Calculations on cubic InCl (space group Fm-3m) with r2SCAN yield an energy above competing phases of 75 meV/atom.